Calculated properties

Q: What does HSE06 give for the (010) surface of YAlGeO5 (space group Pbam) (ending in 2 O over Y, from the bulk band edges)?
A: The ionization energy is 9.14 eV.